Compound & Space group & System & Theory & Result \\
\hline
beta-MoSi2 & P6222 & interstitial Cl & r²SCAN & distance from the Cl atom to its nearest neighbour, Si (charge +1) 2.13 Å; distance from the Cl atom to its nearest neighbour, Si (charge -1) 2.06 Å \\
disilicon dinitride oxide & Cmc2$_1$, No. 36 & Cl atom occupying a N lattice site (Cl$_\text{N}$) & r²SCAN & distance from the Cl atom to its nearest neighbour, Si (charge +2) 2.10 Å; displacement of the Cl atom from the lattice site (charge +2) 0.58 Å; distance from the Cl atom to its nearest neighbour, Si (charge 0) 2.08 Å; displacement of the Cl atom from the lattice site (charge 0) 2.12 Å; distance from the Cl atom to its nearest neighbour, Si (charge -1) 2.41 Å; displacement of the Cl atom from the lattice site (charge -1) 2.12 Å \\
c-elemental silicon & - & interstitial Cl (Cl$_\text{i}$) & DD-RSH-CAM & distance from the Cl atom to its nearest neighbour, Si (charge +1) 2.10 Å \\